Computed values

Ge$_{2}$Si$_{13}$As in #1, long dopant–dopant distance
functional: PET-OMAD-S (machine-learned potential)
energy of the pair relative to the two isolated defects: 0.271 eV

In$_{3}$Ga$_{2}$AlGeSb$_{5}$ in #5, dopants close together
functional: optB86b-vdW
remark: doubtful: it includes the strain energy of another functional's geometry
energy of the pair relative to the two isolated defects: 0.068 eV

Ga2Al10SiAs5Sb6 in P3m1, middle pair
functional: LDA
remark: doubtful: it includes the strain energy of another functional's geometry
energy of the pair relative to the two isolated defects: -0.021 eV

Mn$_{4}$LiCo$_{7}$Si$_{4}$ in #38, intermediate pair
functional: SevenNet-0 (machine-learned potential)
energy of the pair relative to the two isolated defects: 0.102 eV

Ta$_{4}$SbS$_{7}$ in #12, dopants close together
functional: LDA
remark: doubtful: it includes the strain energy of another functional's geometry
energy of the pair relative to the two isolated defects: 0.099 eV

Au4MgIn7 in Immm, close pair
functional: TM
remark: doubtful: it includes the strain energy of another functional's geometry
energy of the pair relative to the two isolated defects: 0.113 eV

Ag$_{2}$In$_{9}$Pb in #8, dopants close together
functional: PBEsol
remark: doubtful: the k-mesh, or the interpolation on it, may be too coarse
energy of the pair relative to the two isolated defects: 0.001 eV

LaY$_{5}$Ta$_{2}$O$_{14}$ in #1, dopants close together
functional: vdW-DF-C09
remark: doubtful: it includes the strain energy of another functional's geometry
energy of the pair relative to the two isolated defects: 0.723 eV

Cd$_{5}$CuZnSTe$_{6}$ in #1, dopants close together
functional: HSE06
remark: doubtful: it includes the strain energy of another functional's geometry
energy of the pair relative to the two isolated defects: -0.093 eV

Pb$_{4}$O$_{7}$Br in #1, intermediate pair
functional: LDA
remark: doubtful: it includes the strain energy of another functional's geometry
energy of the pair relative to the two isolated defects: -0.279 eV

ScCu$_{5}$Ga$_{6}$Si in #1, long dopant–dopant distance
functional: r2SCAN+D3(BJ)-ATM+SOC
remark: doubtful: it includes the strain energy of another functional's geometry
energy of the pair relative to the two isolated defects: -0.047 eV

Mg$_{2}$Zn$_{5}$CdSe$_{8}$ in #111, intermediate pair
functional: r2SCAN0
remark: doubtful: it includes the strain energy of another functional's geometry
energy of the pair relative to the two isolated defects: -0.043 eV

Fe$_{8}$CoPt$_{5}$Ni$_{2}$ in #1, dopants close together
functional: EAM (force field)
energy of the pair relative to the two isolated defects: -0.031 eV

Li$_{5}$PbNb$_{2}$O$_{8}$ in #3, intermediate pair
functional: TM
remark: doubtful: it includes the strain energy of another functional's geometry
energy of the pair relative to the two isolated defects: -0.838 eV

Ta6GeSe11 in P3, far pair
functional: SG4
remark: doubtful: it includes the strain energy of another functional's geometry
energy of the pair relative to the two isolated defects: -0.454 eV

Mg$_{4}$Ag$_{4}$Zn$_{7}$Ga in #5, long dopant–dopant distance
functional: HSE06
remark: doubtful: it includes the strain energy of another functional's geometry
energy of the pair relative to the two isolated defects: 0.032 eV

Zn8CS7 in P63mc, far pair
functional: HSE06
remark: doubtful: it includes the strain energy of another functional's geometry
energy of the pair relative to the two isolated defects: 0.531 eV

Ga$_{19}$Sn$_{2}$P$_{15}$Sb$_{6}$ in #8, intermediate pair
functional: r²SCAN
remark: doubtful
energy of the pair relative to the two isolated defects: -0.092 eV

Ta3W3S6SbTe5 in Cm, middle pair
functional: r2SCAN+D3(BJ)
remark: doubtful: the cells may differ in a second way, such as a distortion that only some of them made, so their differences needn't come from the stated change
energy of the pair relative to the two isolated defects: -0.717 eV

Cd$_{9}$Se$_{3}$Te$_{5}$S in #157, dopants close together
functional: LDA
remark: doubtful: it includes the strain energy of another functional's geometry
energy of the pair relative to the two isolated defects: 0.113 eV

Nb2Pt2S7Br in Cm, close pair
functional: PET-OMat-S (machine-learned potential)
remark: doubtful: it includes the strain energy of another functional's geometry
energy of the pair relative to the two isolated defects: 1.203 eV

Cr$_{7}$Co in #123, intermediate pair
functional: MEAM (force field)
energy of the pair relative to the two isolated defects: 0.073 eV

Ru$_{8}$PtRh$_{3}$ in #5, long dopant–dopant distance
functional: r2SCAN+SOC
remark: doubtful: it includes the strain energy of another functional's geometry
energy of the pair relative to the two isolated defects: 0.119 eV

Ta$_{4}$Cr$_{7}$Mo in #20, intermediate pair
functional: HSE06
remark: doubtful: it includes the strain energy of another functional's geometry
energy of the pair relative to the two isolated defects: -0.048 eV